First-principles data

## BaLi₂SiO₄ in #121
PBEsol results
formation energy: -2.67 eV per atom

## MnK₂Cl₄Br₂ in #139
BLYP results
formation energy: -1.65 eV per atom

## Rb₆Cl₂IBr₃ in #5
PBEsol results
formation energy: -1.86 eV per atom

## CuLa₃N in #123
PBEsol results
formation energy: -0.62 eV per atom

## SrAs₂S₄ in #1
r²SCAN+D3(BJ)-ATM results
remark: doubtful: it includes the strain energy of another functional's geometry
formation energy: -0.86 eV per atom

## PtPdCu6 in P4/mmm
HSE06 results
formation energy: -0.18 eV per atom

## Al4NP2As in P-4m2
PBEsol results
formation energy: -0.57 eV per atom

## Al₅Nb₃ in #47
HSE06 results
remark: doubtful: it includes the strain energy of another functional's geometry
formation energy: -0.39 eV per atom

## Cd₂Zn₂Se₃Te in #6
SG4 results
formation energy: -0.46 eV per atom

## AuPdLaCa in #216
LDA results
formation energy: -0.75 eV per atom

## WY₆O₁₂ in #148
r²SCAN+rVV10 results
formation energy: -3.69 eV per atom
lab value: formation enthalpy -6694 kJ/mol

## 2H-CuYO₂ in #194
HSE06 results
formation energy: -2.59 eV per atom

## Mg4TeSe3 in P-43m
r2SCAN results
formation energy: -1.35 eV per atom

## In₂ZnLaMg in #107
vdW-DF3-opt1 results
formation energy: -0.35 eV per atom

## In2Ga2AlP5 in R3m
r2SCAN results
formation energy: -0.47 eV per atom

## CsTlSiCl5Br in Imm2
HSE06 results
formation energy: -1.36 eV per atom